Computed values

| Formula | Symmetry | Case | Theory | Remark | Surface energy σ [J/m²] |
|---|---|---|---|---|---|
| Sc3TaH8 | I4/mmm | (213) surface | r²SCAN | - | 1.50 |
| Zr3ZnN | Cmcm, orthorhombic | (001) face | r²SCAN | - | 1.98 |
| rocksalt germanium selenide | Fm-3m, cubic | (110) face | r²SCAN | perhaps lowered by a distortion | 0.20 |
| ordered GaSb0.875P0.125 | F-43m, cubic | (110) face | r²SCAN | - | 0.55 |
| ordered Mg0.5Zn0.5S | P-4m2, tetragonal | (112) face | r²SCAN | - | 0.60 |
| Cd4ZnS5 | I-4 | (121) surface | r2SCAN+rVV10 | may be polar | 0.80 |
| SrBe3O4 | P-62c, hexagonal | (10-10) face | r²SCAN | - | 1.29 |
| post-perovskite calcium iridate | - | (023) face | r²SCAN | - | 1.49 |
| FeGe | C2/m | (510) surface | r²SCAN | - | 1.28 |
| CaPt3Al2 | P6/mmm, hexagonal | (20-21) face | r²SCAN | - | 1.48 |
| α-Hg3S2Cl2 | I213 | (310) surface | r2SCAN+rVV10 | - | 0.40 |
| AgInTeSe | Cc, monoclinic | (010) face | r2SCAN+rVV10 | - | 0.40 |
| Cu2InAlS4 | I-4, tetragonal | (100) face | r²SCAN | - | 1.08 |
| NbCu2 | P6/mmm, hexagonal | (21-30) face | r²SCAN | - | 2.50 |
| YMg4Pd15 | P4/mmm, tetragonal | (100) face | r²SCAN | - | 1.55 |
| Nb3Ni3C | Fd-3m, cubic | (331) face, no spin | PBEsol | - | 2.72 |